Computed values

crystal; space group; functional; volume per atom [Å³ per atom]
Ca₂Sr₄Se₃Cl₆; P31m, no. 157; r2SCAN+rVV10; 28.3